DFT results

Calculations on gaseous La(OH)2⁻ (singlet, anion of: dihydroxolanthanum) with ωB97M-V//ωB97X-D3(BJ) yield an E(triplet) − E(singlet) of 0.64 eV. Calculations on gaseous MoBr2(CO)3 (name: dibromotricarbonylmolybdenum) with ωB97M-V//ωB97X-D3(BJ) (remark: a ground state's spin is unsure) yield an E(triplet) − E(singlet) of -0.08 eV.